DFT results

When N substituting for O (site 1 of 4) in MgZn3O4 (Pmc21) (6.25% N) is calculated with HSE06 hybrid DFT, the calculated E_LUMO − E_HOMO is 1.822 eV, the total magnetization of the cell is 1 μB and the maximum local spin moment is 0.554 μB.

We ran GGA-PBEsol on vanadium-site Li in kagome-staircase Ni3V2O8 (1 in 4) (remark: doubtful: the moment doesn't fit the electron count, so bands are partly filled on this k-mesh) and found that its calculated E_LUMO − E_HOMO is 0.000 eV.

When a neutral vacant Zr site in orthorhombic ScAgZrSe4 (Imma) (28-atom cell) is calculated with vdW-DF-cx, the calculated E_LUMO − E_HOMO is 0.000 eV.

When La-site Ti in rhombohedral LiLa2FeO6 (R-3) (1 in 8) is calculated with GGA-PBEsol (remark: not the ground state), the calculated E_LUMO − E_HOMO is 0.000 eV.

We ran GGA-PBEsol on In substituting for P (site 2 of 5) in BeP2 (C2/c) (1 in 32) and found that its calculated E_LUMO − E_HOMO is 0.146 eV.

We ran PBEsol+SOC on Mo-site vanadium in 2H-MoSe2 (25% V) (remark: doubtful: the moment doesn't fit the electron count, so bands are partly filled on this k-mesh) and found that its calculated E_LUMO − E_HOMO is 0.000 eV.

We ran r2SCAN meta-GGA on In-site Zn (site 1 of 4) in monoclinic In4NPAs2 (Pm) (1 in 16) and found that its calculated E_LUMO − E_HOMO is 0.000 eV.

When Hg-site Cd (site 3 of 4) in triclinic Mg2Hg4Se3Te3 (P1) (1 in 12) is calculated with GGA-PBEsol, the calculated E_LUMO − E_HOMO is 0.000 eV.

When trigonal ZrMoN2 (P31m) is calculated with r2SCAN+rVV10, the calculated E_LUMO − E_HOMO is 0.140 eV.

We ran r2SCAN+D3(BJ)-ATM on S-site Bi (site 1 of 4) in triclinic RbSbS2 (P-1) (1 in 16) and found that its calculated E_LUMO − E_HOMO is 0.551 eV.

We ran HSE06 hybrid DFT on Bi substituting for Te (next to 1 Ag and 2 In) in AgIn4AlTe8 (P-42m) (1 in 16) (remark: doubtful: a missing or small moment may come from starting with too little spin, or none) and found that its calculated E_LUMO − E_HOMO is 0.000 eV, its total magnetization of the cell is 0.000 μB and its maximum local spin moment is 0.000 μB.

We ran HSE06 hybrid DFT on a neutral vacant Cl site (1-fold site) in triclinic LiCl2 (P-1) (24-atom cell) and found that its calculated E_LUMO − E_HOMO is 2.608 eV, its total magnetization of the cell is 1 μB and its maximum local spin moment is 0.509 μB.

We ran SCAN on a neutral vacant Ge site in tetragonal Ge2Si (I4_1/amd) (30-atom cell) and found that its calculated E_LUMO − E_HOMO is 0.000 eV.

We ran GFN1-xTB (tight binding) on a neutral Ge vacancy (site 7 of 7) in Sn2Si5Ge7 (P1) (28-atom cell) and found that its calculated E_LUMO − E_HOMO is 0.000 eV.

When a neutral vacant Ga site in orthorhombic GaAl7N8 (Amm2) (64-atom cell) is calculated with HSE06 hybrid DFT, the calculated E_LUMO − E_HOMO is 0.000 eV.

We ran DD-r2SCANH on Ge substituting for O (site 1 of 3) in alpha-MoO3 (Pnma) (4.17% Ge) (remark: doubtful: the moment doesn't fit the electron count, so bands are partly filled on this k-mesh) and found that its calculated E_LUMO − E_HOMO is 0.000 eV, its total magnetization of the cell is 1.5 μB and its maximum local spin moment is 0.409 μB.